Calculated properties

Crystal & Case & Functional & Remark & Activation energy (E$_{a}$) relative to the adsorbed reactant state [eV] \\
\hline
reaction Ti(CH3NCH2)(N(CH3)2)3* → Ti(N(CH3)2)3* + CH3NCH2* on Si-terminated C54-TiSi2(111) & - & optB88-vdW//rev-vdW-DF2 & the same calculation in rev-vdW-DF2 missed its lab check; the surface itself rearranges & 1.01 \\
reaction acac* → CH3C(O)CHC(CH2)O* + H* on Al-terminated θ-CuAl2(001) & acac: acetylacetonate & rev-vdW-DF2 & this method missed its lab check; the surface itself rearranges & 1.12 \\
the reaction CH3C(C)NCCH* → CH3C(C)NC* + CH* on Co/Si-terminated CoSi(100) & - & r2SCAN+rVV10//rev-vdW-DF2 & the same calculation in rev-vdW-DF2 missed its lab check; the slab's lower magnetic state isn't used & 1.30 \\
the reaction SiCl* → Cl* + Si* on Ru(0001) & - & r2SCAN+rVV10//rev-vdW-DF2 & the same calculation in rev-vdW-DF2 missed its lab check & 0.49 \\